Mo2SeS3, nanosheet; HSE06@PBE (remark: doubtful); ionization potential: 5.65 eV
MoS2, sheet; LAK; ionization potential: 6.10 eV